Computed values

At the r2SCAN level, rhombohedral Cu3 Ga8 Ni2 (space group R-3m) shows a mean E_vac for a set of vacancies of 0.35 eV.
At the r2SCAN level, cubic Al1 Gd3 (space group Pm-3m) shows a mean E_vac for a set of vacancies of 1.65 eV.
At the r2SCAN level, orthorhombic Ge8 Mn2 Nb9 (space group Pnma) shows a mean E_vac for a set of vacancies of 1.17 eV.
According to r2SCAN, hexagonal Al1 Fe1 Mn1 (space group P63/mmc) has a mean E_vac for a set of vacancies of 1.36 eV.
At the r2SCAN level, cubic Fe1 Ni7 (space group Fm-3m) shows a mean E_vac for a set of vacancies of 1.65 eV.
According to r2SCAN, tetragonal Ca1 Mn4 Si2 (space group P42/mnm) has a mean E_vac for a set of vacancies of 1.87 eV.
According to r2SCAN, orthorhombic Cu3 La4 Si1 (space group Pmm2) has a mean E_vac for a set of vacancies of 1.11 eV.
According to r2SCAN, cubic Cu4 Mg1 Nd1 (space group F-43m) has a mean E_vac for a set of vacancies of 1.09 eV.
At the r2SCAN level, rhombohedral Au1 Fe3 Sc2 (space group R-3m) shows a mean E_vac for a set of vacancies of 1.87 eV.
According to r2SCAN, orthorhombic Co1 La1 Ni4 (space group Cmmm) has a mean E_vac for a set of vacancies of 1.32 eV.
According to r2SCAN, Sr2ZnSn3 (space group P63/mmc) has a mean E_vac for a set of vacancies of 0.73 eV.
According to r2SCAN, orthorhombic In7 K2 Sr1 (space group Cmcm) has a mean E_vac for a set of vacancies of 0.89 eV.
According to r2SCAN, tetragonal La2 Ni4 Sb3 Sn1 (space group P-4m2) has a mean E_vac for a set of vacancies of 0.84 eV.
At the r2SCAN level, tetragonal In1 Ni2 Y2 (space group P4/mbm) shows a mean E_vac for a set of vacancies of 1.29 eV.
At the r2SCAN level, Pd5GaAl2 (space group Cmmm) shows a mean E_vac for a set of vacancies of 0.88 eV.
According to r2SCAN, trigonal Ca1 Ni2 Si2 Zr1 (space group P-3m1) has a mean E_vac for a set of vacancies of 1.93 eV.